{"formula": "monoclinic HfO2", "sg": "P21/c", "case": "Si on Hf's site next to a vacancy of O, on the O site with 3 Hf neighbours at a mean 2.08 Å, net spin 1 μB at charge +1 and 0 μB at charge 0, in a metastable form at charge 0", "xc": "r2SCAN meta-GGA", "remark": "one charge is never the lowest (negative U); the host also self-traps holes; such values missed their lab check", "emission FWHM at 0 K for hole capture in charge state 0 [eV]": 0.60}
{"formula": "reaction NH₃* → NH₂* + H* on Ru(101̄5) precovered with 0.6 p-cymene per nm²", "case": "1.69 nm² cell, cymene: p-cymene", "xc": "RPBE//rev-vdW-DF2", "remark": "the barrier may be too high, as the path starts above the reactants' lowest state; the search may have missed a lower arrangement of the layer; any barrier to entering the layer is left out", "transition-state energy relative to the gas-phase reactant [eV]": 0.23}
{"formula": "reaction CH3C(CH2)CH2* → tmm* + H* on Hf/N-terminated HfN(100)", "case": "tmm: trimethylenemethane", "xc": "rev-vdW-DF2", "C-H bond length in the transition state (breaking bond) [Å]": 1.76, "transition-state imaginary-mode wavenumber with immobile slab atoms, sign dropped [cm⁻¹]": 742, "net Bader charge on the adsorbate in the activated complex [e]": -1.31, "ZPE correction to the forward barrier [eV]": -0.21}
{"formula": "pre-reaction complex of the gas-phase ligand exchange WOF₄ + Al(CH₃)₂Cl → WOClF₃ + Al(CH₃)₂F", "case": "multiplicity: singlet", "xc": "PW6B95-D3(BJ)//ωB97X-D3(BJ) (ωB97X-V for some structures)", "remark": "not checked against measurements", "enthalpy relative to the separated reactants at 298 K [kJ/mol]": -74.8}
{"formula": "gallium antimonide", "sg": "F4̄3m", "case": "under (110)[11̄0] shear, all other stress components relaxed", "xc": "RPBE", "shear stress (true) at 1.4% applied shear strain [GPa]": 0.28, "shear stress (true) at 3.5% applied shear strain [GPa]": 0.71, "shear stress (true) at 7% applied shear strain [GPa]": 1.40, "shear stress (true) at 10.5% applied shear strain [GPa]": 2.03, "shear stress (true) at 14% applied shear strain [GPa]": 2.61, "shear stress (true) at 17.5% applied shear strain [GPa]": 3.09}
{"formula": "hydroxylated hexagonal La₂O₃(0001) (10.0 OH/nm²)", "case": "O atom (in C2H6AlO; bonded to H and Al, and to La of the surface; accepting 2 H bonds from O) of the adsorbed product of the step O-AlEt2* + H2O → O-AlEt(OH)* + C2H6 (earlier: AlEt3 monomer binds at O-H and loses Et as C2H6), adsorbate coverage of 0.83 per nm²", "xc": "HSE06 ΔSCF on r2SCAN+rVV10 geometries", "remark": "its lab check passed, but had no case like this; one of several forms of this termination; the surface is metastable, as it has a lower form; the substrate's O line converged slowly; the product may have lower forms; a little less sure, as it converged slowly", "O 1s binding energy shift relative to the substrate peak [eV]": 3.88}
{"formula": "gallium(III) nitride", "case": "(Be_Ga–Fᵢ) defect complex, charge -1, spin 1/2, about Cs symmetry, nucleus: Ga with 4 N at 1.87 to 1.96 Å, 1.87 Å from the atom with the most spin", "xc": "r2SCAN on HSE06 geometries", "CQ(⁶⁹Ga) [MHz]": 20.3, "N↑ − N↓ in the atom's Voronoi cell [electrons]": -0.007}
{"formula": "a Ga vacancy near the interface of pseudomorphic Al0.5Ga0.5N on GaN(0001)", "case": "3.6 Å into the GaN from interface 1, the Ga face, (0001), of GaN against Al0.5Ga0.5N, at a site bonded to 4 N", "xc": "HSE06 hybrid DFT", "remark": "one site in one model", "integrated spin density in charge state -2 [Bohr magnetons]": 1, "shortest N-N distance across the vacancy in charge state -2 [Å]": 3.46, "Hirshfeld spin moment of the N atom carrying the most spin, charge state -2 [Bohr magnetons]": 0.74}
{"formula": "H₃O⁺-assisted Si–C bond cleavage by HF in the low-k organosilicate cluster model Si(OH)₂F-CH₃ in aqueous solution", "case": "3 additional explicit water molecules, 1 M preassociated etchant, associative pathway", "xc": "B3LYP-D4/C-PCM", "remark": "this method missed its lab check", "ΔG at 25 °C from the lower to the upper of the two points defining the ωB97M-V barrier [kJ/mol]": 165.9}
{"formula": "amorphous oxide with a metal composition of In:Ga:Zn = 2:1:3", "case": "Zn atom (bonded to 4 O; 3.45 Å from the defect) at an O vacancy holding two H (charge +2; as one H on metal and a hydroxyl; the missing O was bonded to 1 Ga and 3 Zn; nearest metals Zn at 1.9 Å, Zn at 2.0 Å, Zn at 2.3 Å, Ga at 3.1 Å and Zn at 3.4 Å)", "xc": "r2SCAN meta-GGA", "remark": "not checked against measurements; a learned potential made the glass; without the cell's charged background, about 0.2 eV higher per unit of positive charge; with the core hole its sign may differ", "initial-state chemical shift of the Zn 1s binding energy from its mean in the defect-free film [eV]": 0.15, "Zn 1s BE shift (initial state only, same atom, defective minus pristine) [eV]": -0.10}
{"formula": "hydroxyl-terminated MgO(111) with 13.1 bridging OH groups per square nanometer", "case": "F atom (bonded to C; accepting an H bond from O; one of 2 alike) of intact adsorbed CF2, adsorbate coverage of 1.09 per nm²", "xc": "PBEsol ΔSCF on r2SCAN+rVV10 geometries", "remark": "its lab check passed, but had no case like this; at best metastable, as a reacted form is lower", "F 1s binding energy (referenced to the vacuum level of the adsorbate-free surface, calibrated to one measured line) [eV]": 689.00}
{"formula": "reaction SiH₃Cl* → SiH₃* + Cl* on Si-terminated MnP-type RhSi(011) (axes b < a < c) precovered with 12.6 Si per nm²", "case": "in-plane cell area 1.58 nm²", "xc": "harmonic transition-state theory on rev-vdW-DF2", "remark": "this method missed its lab check on clean surfaces' barriers; the search may have missed a lower arrangement of the layer", "log10(k1/s⁻¹), forward step, T = 200 °C": 6.8, "log10(k1/s⁻¹), forward step, T = 300 °C": 7.6, "log10(k1/s⁻¹), forward step, T = 400 °C": 8.2, "reactive sticking coefficient at 300 °C (log10)": -4.6}
{"formula": "NiCl₂(101̄4) with a single extra NiCl₂ formula unit", "case": "reaction Ni* + 2 Cl* + en(g) → NiCl2(en)(g) (en = ethylenediamine) at the added Ni atom (originally bonded to 4 Cl), surface area of 1.44 nm² per cell", "xc": "r2SCAN+rVV10", "remark": "not checked against measurements", "overall ΔE per removed atom [eV]": -0.91}
{"formula": "germanium", "case": "(N_Ge–Si_Ge) defect complex, at the measured lattice, charge +1, atom: Si with 1 N at 1.91 Å and 3 Ge at 2.47 Å, part of the defect", "xc": "r2SCAN ΔSCF", "remark": "such values missed their lab check; one k-point can split like atoms by about 0.3 eV; the frozen core may make Si's shifts 10 to 20% too large; less sure, as charge may have moved towards the hole", "Si 2p core-level binding energy shift relative to substitutional Si on the Ge site in charge state 0 [eV]": 1.04, "Si 2p XPS shift due to final-state effects (referenced to silicon substituting for germanium in the 0 charge state) [eV]": 0.03}
{"formula": "platinum cobalt oxide", "sg": "R3̄m", "case": "decohesion between adjacent (0001) planes, delafossite structure", "xc": "r2SCAN meta-GGA", "remark": "this method missed its lab check; r2SCAN probably overstates the clean faces' magnetism; leaves out plastic flow and lattice trapping", "mode I Griffith fracture toughness [MPa m^0.5]": 1.37}
{"formula": "monoclinic ZrO2", "sg": "P21/c", "case": "Ca on Zr's site next to F on O's site, charge -1, on the O site with 3 Zr at 2.05 to 2.16 Å, atom: O with 2 Zr at 1.96 to 2.07 Å and 1 Ca at 2.20 Å, 2.2 Å from the defect", "xc": "PBEsol ΔSCF on r2SCAN geometries", "remark": "such values missed their lab check", "O 1s core-level shift relative to the same site in the perfect crystal [eV]": -0.58, "O 1s BE shift referenced to the mean over O sites in the pristine host [eV]": -0.81}
{"formula": "F⁻-induced Si–Si bond scission in the silicon model cluster SiH(SiH₃)₂–SiH₃ in water", "case": "3 added explicit waters, c(etchant) = 1 mol/L, along the associative path", "xc": "B3LYP-D4/C-PCM", "remark": "this method missed its lab check", "ΔG at 25 °C from the lower to the upper of the two points defining the ωB97M-V barrier [kJ/mol]": 131.2}
{"formula": "Ni substituting for Al at the (112)[1-10] symmetric tilt grain boundary in θ-CuAl2", "case": "one solute atom per 0.83 nm²", "xc": "GGA-PBEsol", "remark": "not checked against measurements; the fracture surfaces are metastable", "free-surface minus interface segregation energy per solute atom (Rice-Wang, negative = embrittling), with the solute at its as-cleaved surface site [eV]": 0.38}
{"formula": "one adsorbed Si atom on an Pd(100) substrate", "xc": "GGA-PBEsol", "remark": "not checked against measurements", "atomic adsorption energy with respect to the isolated atom (negative means binding) [eV]": -7.507}
{"formula": "interstitial hydrogen in amorphous indium tin zinc oxide (In:Sn:Zn = 4:1:1)", "case": "150-atom cell, configuration 4", "xc": "r2SCAN meta-GGA", "remark": "a learned potential made the glass; not checked against measurements", "mean ΔE over all O sites (reference: most stable form found), charge +1 [eV]": 0.80, "energy standard deviation across all O sites, charge +1 [eV]": 0.38}
{"formula": "α-cristobalite SiO₂(101) slab with a surface F density of 4.9 atoms/nm²", "case": "Si atom (bonded to 2 N and 2 C) of intact adsorbed SiMe2(NMe2)2, adsorbate coverage of 0.61 per nm²", "xc": "PBEsol ΔSCF on r2SCAN+rVV10 geometries", "remark": "its lab check passed, but had no case like this", "Si 2p3/2 binding energy (referenced to the vacuum level of the adsorbate-free surface, calibrated to one measured line) [eV]": 107.24, "Si 2p3/2 binding energy shift relative to the substrate peak [eV]": -2.26}
{"formula": "the second intermediate in the aqueous cleavage of the Si-Ge bond of SiH-Ge at a corner of a ten-atom cage cut from silicon and capped with H, as on a (111) face, with Si elsewhere (a cluster model of SiGe) by HF", "case": "3 further explicit waters, etchant at 1 mol/L, associative path; at this point: with the bond broken and a new group on the center", "xc": "B3LYP-D4/C-PCM", "Si-Ge bond distance (bond to the leaving group) [Å]": 3.682, "Si–F bond distance (new bond) [Å]": 1.674, "bond angle between the newly attached and departing groups [degrees]": 171}
{"formula": "amorphous In-Ga-Zn oxide (In:Ga:Zn = 3:2:1)", "case": "Zn atom (neighbours O at 1.92, 1.93, 2.02 and 2.03 Å; nearest metal Zn at 2.74 Å; 2.27 Å from the defect) at interstitial H (charge +1; as a hydroxyl; nearest metals Zn at 2.3 Å, In at 2.4 Å, In at 2.6 Å, In at 2.7 Å and In at 3.5 Å)", "xc": "LAK on r2SCAN geometries", "remark": "such values missed their lab check; a learned potential made the glass", "⁶⁷Zn NQCC (C_Q) [MHz]": -22.6, "EFG asymmetry parameter η": 0.89}
{"formula": "Zr in place of one Ta atom 3.7 Å below the N-terminated ε-TaN(10-11) surface", "xc": "rev-vdW-DF2", "remark": "this method missed its lab check on pure metals", "substitution energy of Zr for Ta relative to bulk Zr and bulk Ta [eV]": -1.09}